We ran PBE0-D3(BJ) on the gas-phase reaction RhCp(CO)(NMe3) → RhCp(NMe3) + CO and found that its Rh-C distance to the leaving ligand in the reactant is 1.804 Å, its total Wiberg-Mayer bond order to the leaving ligand is 1.25, its relaxed force constant of the bond that breaks is 380 N/m, its Bader charge on the leaving ligand in the reactant is -0.27 e and its electronic dissociation energy to unrelaxed fragments is 258 kJ/mol.